Computed values

Within HSE06 hybrid DFT, ZrSiTe4 (space group Cmc21) is found to have a theoretical minimum direct energy gap of 0.89 eV, a theoretical E_gap with SO coupling of 0.73 eV and a theoretical lowest direct bandgap including spin-orbit interaction of 0.80 eV.